First-principles data

formula	symmetry	case	theory	remark	result
In$_{15}$GeN$_{12}$As$_{4}$	#42	-	HSE03	-	DOS near E$_{F}$ (about ±0.4 eV) 0.069 states/eV per atom
Ni2Mo3O8	P63mc	Nb substituting for Mo, 1 in 6	r2SCAN meta-GGA	doubtful: the cells may differ in a second way, such as a distortion that only some of them made, so their differences needn't come from the stated change	total magnetic moment per cell 9 μB
ZrGa2	Cmmm	-	DFT (PBEsol)	-	DOS near E$_{F}$ (about ±0.2 eV) 0.338 states/eV per atom
PtRh	#141	-	rev-vdW-DF2	-	DOS near E$_{F}$ (about ±0.2 eV) 1.699 states/eV per atom; average Fermi velocity 3.809 10⁵ m/s
AlV$_{2}$	#139	neutral B interstitial defect, 27-atom cell, Al-rich growth conditions	rev-vdW-DF2	doubtful: it includes the strain energy of another functional's geometry	ΔE$_{f}$ 0.7 eV
LaMg$_{3}$Ca$_{2}$	#123	neutral Mg on the La site, calculated in a cell of 72 atoms	DFT (PBEsol)	-	DOS near E$_{F}$ (about ±0.4 eV) 0.921 states/eV per atom
Cd3ZnSn2O8	Pm	neutral Sn vacancy (site 1 of 2), 28-atom cell, from the pure elements	MACE-MPA-0 (machine-learned potential)	-	ΔE$_{f}$ 10.1 eV
SrSeO$_{4}$	#14	(001) face, thickness t = 3.5 Å	HSE12s	-	ionization energy 8.7 eV